First-principles data

r2SCAN predicts that AuRhTeO₆ (P3̄1c) has an electron effective mass of 1.10 mₑ.
r2SCAN+rVV10 predicts that Fr2AgBiCl6 (Fm-3m) has an electron effective mass of 0.39 mₑ.
r2SCAN predicts that In₂GeF₆ (P3̄m1) has an electron effective mass of 0.52 mₑ.
r2SCAN+rVV10 predicts that (C₁₀H₁₀N₂)(C₄O₄) (P1̄) has an electron effective mass of 14.00 mₑ.
r2SCAN gives Y₆ReO₁₂ (R3̄) an electron effective mass of 5.70 mₑ.
r2SCAN+rVV10 gives K₄TlLa₃S₈ (R3̄m) an electron effective mass of 0.30 mₑ.
r2SCAN gives YAgSeS (Cmm2) an electron effective mass of 0.42 mₑ.
r2SCAN+rVV10 gives RbAgTe (Pmma) an electron effective mass of 0.43 mₑ.
r2SCAN+rVV10 predicts that LaBi₃S₆ (P2₁/m) has an electron effective mass of 1.00 mₑ.
r2SCAN+rVV10 gives Rb₂PbGeCl₆ (P1) an electron effective mass of 0.30 mₑ.
r2SCAN+rVV10 gives C₁₀H₆N₄O₄ (P2₁/c) an electron effective mass of 3.10 mₑ.
r2SCAN+rVV10 predicts that CdIn₂F₄ (I4/mmm) has an electron effective mass of 0.28 mₑ.